## MgBe4S2Se3 in Imm2
r²SCAN results
remark: doubtful
directional harmonic mean hole mass ⟨1/m$_{h}$*⟩⁻¹: 0.651 m₀

## monoclinic RbKCaPbO$_{4}$ in P2/m
HLE17 results
directional harmonic mean hole mass ⟨1/m$_{h}$*⟩⁻¹: 1.743 m₀

## tetragonal AgCuCdSnS$_{4}$ in I$\bar{4}$
r²SCAN+rVV10 results
directional harmonic mean hole mass ⟨1/m$_{h}$*⟩⁻¹: 0.243 m₀

## monoclinic CaCdZnS$_{3}$ in Cm
GGA-PBEsol results
directional harmonic mean hole mass ⟨1/m$_{h}$*⟩⁻¹: 0.618 m₀
VRH shear modulus G: 11.27 GPa
E$_{Hill}$: 31.72 GPa
Poisson's ratio (Hill): 0.408
longitudinal acoustic velocity (polycrystalline average): 4.501 km/s

## monoclinic BaHfBi$_{2}$O$_{8}$ in C2/m
GGA-PBEsol results
remark: doubtful
directional harmonic mean hole mass ⟨1/m$_{h}$*⟩⁻¹: 4.594 m₀

## K2CaI2Br2 in Cm
r²SCAN results
remark: doubtful
directional harmonic mean hole mass ⟨1/m$_{h}$*⟩⁻¹: 1.647 m₀

## CaPbO3 in C2/m
r²SCAN results
directional harmonic mean hole mass ⟨1/m$_{h}$*⟩⁻¹: 2.211 m₀

## orthorhombic PbSi$_{5}$C$_{6}$ in Pmm2
GGA-PBEsol results
directional harmonic mean hole mass ⟨1/m$_{h}$*⟩⁻¹: 0.694 m₀
VRH shear modulus G: 154.4 GPa
E$_{Hill}$: 367.1 GPa
Poisson's ratio (Hill): 0.189
longitudinal acoustic velocity (polycrystalline average): 8.878 km/s

## cubic BiYF$_{6}$ in Fm$\bar{3}$m
GAM results
directional harmonic mean hole mass ⟨1/m$_{h}$*⟩⁻¹: 0.832 m₀

## rhombohedral Sn$_{2}$Pb$_{3}$S$_{3}$Se$_{2}$ in R$\bar{3}$m
HISS results
remark: doubtful
directional harmonic mean hole mass ⟨1/m$_{h}$*⟩⁻¹: 0.097 m₀

## monoclinic SrMg$_{4}$SO$_{4}$ in C2/m
r²SCAN results
remark: doubtful
directional harmonic mean hole mass ⟨1/m$_{h}$*⟩⁻¹: 0.658 m₀

## tetragonal CsRbMg$_{2}$Sb$_{2}$ in P4mm
GGA-PBEsol results
directional harmonic mean hole mass ⟨1/m$_{h}$*⟩⁻¹: 0.472 m₀
VRH shear modulus G: 12.61 GPa
E$_{Hill}$: 31.32 GPa
elastic modulus C$_{11}$: 49.52 GPa
elastic modulus C$_{12}$: 6.98 GPa

## trigonal MgZn$_{3}$S$_{3}$Te in P3m1
r²SCAN results
directional harmonic mean hole mass ⟨1/m$_{h}$*⟩⁻¹: 0.431 m₀

## monoclinic CaTlSbBr$_{2}$Cl$_{4}$ in C2
r²SCAN results
directional harmonic mean hole mass ⟨1/m$_{h}$*⟩⁻¹: 1.725 m₀
highest phonon frequency at q = 0 for the cell used in the calculation: 239.7 cm-1
excess enthalpy over a mechanical mixture of P312 CaTlSbCl$_{6}$ and P312 CaTlSbBr$_{6}$: -0.987 meV per atom

## YAgSSe in R-3m
r²SCAN results
directional harmonic mean hole mass ⟨1/m$_{h}$*⟩⁻¹: 1.162 m₀

## tetragonal Mg$_{5}$S$_{4}$Se in I4/mmm
r²SCAN+rVV10 results
directional harmonic mean hole mass ⟨1/m$_{h}$*⟩⁻¹: 0.505 m₀